DFT results

Compound  Space group  Method  Result
La3 Ni1 Si3  #12  r2SCAN meta-GGA  n(Si 3p) per atom summed over filled states 2.8; centre of gravity of the occupied Si 3p states with respect to the Fermi energy -2.58 eV
K$_{2}$Ti(O$_{2}$)F$_{4}$·H$_{2}$O  #14  r²SCAN+SOC  spin splitting of the valence band 0.00 meV; valence-band spin-splitting coefficient α 0.00 eV Å; conduction-electron spin splitting 0.00 meV; k-linear conduction-band spin-splitting coefficient 0.00 eV Å